Calculated properties

PBE0-D3(BJ) on r2SCAN+rVV10 geometries gives the reaction Si-CH3 + HCl → Si-Cl + CH4 of one molecule with one Si-CH3 bond in porous OSG (SiCOH) with CH3/Si = 2/3 (Si27C18O45H54 cell) (scission of a representative 1.83 Å bond, with 3 O and 1 C around the attacked silicon and 3 H and 1 Si around the leaving carbon, whose other bonds lie 110°, 110° and 112° from it) (remark: not checked against measurements; the glass is a bond-switching model) an E(pre-reaction complex) − E(empty glass) − E(free molecule) of -0.36 eV.
CCSD(T)//ωB97X-D3(BJ) gives the gas-phase reaction CH3C(O)OH + SiH(NH2)3 → H2 + Si(NH2)3(OC(O)(CH3)) (second reactant: a molecular model of a hydride on nitride; surface modeled: silicon nitride) (remark: not checked against measurements) a H(TS) − H(separated reactants) at 298 K on the singlet (S = 0) surface of 73.0 kJ/mol.
transition-state theory with Eckart tunneling on ωB97M-V//ωB97X-D3(BJ) gives MoO2F2 + HI → MoO2FI + HF (gas-phase protonolysis) (remark: this method missed its lab check on rates) a log₁₀ reaction probability per collision (100 °C, high-pressure limit) of -11.4, a log₁₀ reaction probability per collision (200 °C, high-pressure limit) of -9.8, a log₁₀ reaction probability per collision (300 °C, high-pressure limit) of -8.8 and a log₁₀ reaction probability per collision (400 °C, high-pressure limit) of -8.0.
r²SCAN predicts that V_O in amorphous In-Ga-Zn-O (In:Ga:Zn = 5:1:6 at. ratio) (mean over O sites whose first shell is 1 In + 3 Zn) (remark: a learned potential made the glass; not checked against measurements) has a relative site energy versus the average O site (q = +2) of -0.09 eV.
BEEF-vdW + harmonic transition-state theory on rescaled rev-vdW-DF2 geometries and vibrations gives O diffusion into the Ir(111) surface (adsorbed oxygen at 10.3 atoms per nm² (6 per cell), only the most loosely bound atom below the surface, moving from its most favorable site at most 2.15 Å deep to the most favorable one between 2.15 and 4.3 Å deep) (remark: not checked against measurements) a log₁₀ k (T = 200 °C, k in s⁻¹) of -17.7, a log₁₀ k (T = 300 °C, k in s⁻¹) of -12.3 and a log₁₀ k (T = 400 °C, k in s⁻¹) of -8.5.
B2GP-PLYP-D3(BJ)//ωB97X-D3(BJ) predicts that the dissociation of GeBr2I into GeBrI and Br in the gas phase (remark: not checked against measurements) has an energy required to break the bond at T = 0 K of 1.60 eV.
r2SCAN on HSE06 geometries predicts that P replacing O (P(O)) in wurtzite zinc(II) oxide (charge 0, spin 1/2, about C1 symmetry, nucleus: O with 4 Zn at 1.97 to 1.98 Å, 3.22 Å from the atom with the most spin) has a ¹⁷O C_Q of -0.74 MHz and an atomic spin population (Voronoi partitioning) of 0.066 electrons.
r2SCAN+rVV10 predicts that the band of the bend of SiH bonded to three Si (4 modes per cell) at the reacting site before the step Si2H5* → SiH* + SiH4(g) (at two bonded surface atoms (Si-Si2H5 and Si-H)) on otherwise H-terminated Si(110) (1.3 nm² surface cell) has an intensity-weighted harmonic frequency ΣI_iω_i/ΣI_i of 627 1/cm and a harmonic wavenumber with deuterium substituted for hydrogen of 468 1/cm.
LAK on r2SCAN geometries gives an O atom (bonded to 2 In and 1 Zn; to 2 In, 1 Ga and 1 Zn without the defect; 1.68 Å from the defect) at an O vacancy holding one H (charge +1; as H on metal; the missing O was bonded to 3 In and 1 Zn; nearest metals In at 2.0 Å, In at 2.2 Å, Zn at 2.2 Å, In at 2.7 Å and In at 3.5 Å) in amorphous mixed oxide of indium, gallium and zinc in the atomic proportions 5:1:3 (remark: such values missed their lab check; a learned potential made the glass) a NQCC C_Q for ¹⁷O of 2.67 MHz.
rev-vdW-DF2 gives the reaction C2H4* → CH2CH* + H* on Al-terminated RuAl(100) a carbon-hydrogen distance in the activated complex (bond being broken) of 1.49 Å, a magnitude of the imaginary vibrational wavenumber at the saddle point, slab kept rigid of 663 1/cm, a net Bader charge on the adsorbate in the activated complex of -1.45 e and a zero-point energy correction to the forward activation energy of -0.15 eV.
ωB97M-V//ωB97X-D3(BJ) gives the dissociative (e,2e) ionization of gas-phase ZnCl2(C2H4) to C2H4⁺ and neutral ZnCl2 (remark: not checked against measurements) a thermochemical threshold E_th(0 K) of 10.56 eV.
HSE06 (partly with r2SCAN force constants) + T-matrix and Boltzmann transport predicts that Ge replacing Al (Ge(Al)) in w-aluminum nitride (charge state +1, free-carrier scattering neglected, defect concentration 1 × 10²⁰ cm⁻³, directionally averaged) (remark: the same calculation in r2SCAN missed its lab check on dopants that give free carriers) has a lattice thermal conductivity at 300 K with defect scattering from the mass difference only of 186 W/m·K.
r²SCAN predicts that missing O atom near the interface of amorphous HfO2 with amorphous InGaZn4O7 (5.5 Å deep in a-InGaZn4O7 from interface 1, bonded to 1 In and 3 Zn, for E_F at the valence band edge of a-InGaZn4O7 and O2 molecules as the reservoir) (remark: one site in one model; not converged with the cell's size; not checked against measurements) has a formation energy of the defect with charge q = +1 of 2.69 eV.
harmonic transition-state theory on RPBE//rev-vdW-DF2 gives the surface reaction WOI_ads → WI_ads + O_ads on single-crystal W(110) (remark: a pose with a barely broken bond is lower; a lower minimum than the products' lies just after the saddle) a log10(k_rev/s⁻¹) at 300 °C, per site at unit coverages of 3.9.
RPA@PBEsol//r2SCAN+rVV10 gives Mo(CO)6/α-quartz SiO2(0001), geminal silanol density 9.7 nm⁻² (molecular adsorbate, areal density 0.70 nm⁻²) (remark: not checked against measurements) an adsorption energy (negative if bound) of -0.42 eV.
HISS predicts that one N atom replacing one O atom in amorphous In-Zn oxide (In:Zn atomic ratio 1:3) (at the oxygen position bound to zinc at 1.98, 2.03 and 2.04 Å and to indium at 2.06 Å before defect formation) (remark: a learned potential made the glass; not checked against measurements, and a related check on crystals missed; one site in one model) has a charge-state transition level (-/+) under the CBM of 0.89 eV and a charge-state transition level (-/+) referenced to the VBM of 1.92 eV.